Computed values

DFT (PBE) gives the (101) face of Mn2B (I4/mcm) (no spin) a vacuum work function of 4.52 eV.
r2SCAN meta-GGA gives the (100) face of BaLuPt2 (P2_1/m) a surface energy per unit area of 0.52 J m-2.